r²SCAN+rVV10 predicts that In12SnBi7 (R-3, no. 148) has a ΔHf of 0.04 eV/atom. r2SCAN meta-GGA gives Co2NbIn (P4/mmm, no. 123) a ΔHf of -0.07 eV/atom. r2SCAN meta-GGA predicts that LaCuAgSi2 (I-4m2, no. 119) has a ΔHf of -0.52 eV/atom. r²SCAN+rVV10 gives C12H11Br2NO2 (P-1) a ΔHf of -0.17 eV/atom. r2SCAN meta-GGA gives Mg2Rh5B4 (Fmmm, no. 69) a ΔHf of -0.46 eV/atom. r2SCAN meta-GGA predicts that YMg6Zn6 (Immm, no. 71) has a ΔHf of -0.18 eV/atom. r2SCAN meta-GGA predicts that Ti12SnBi3 (Pmmm, no. 47) has a ΔHf of -0.22 eV/atom. r2SCAN meta-GGA predicts that ZrNiAl3 (Pnma) has a ΔHf of -0.60 eV/atom.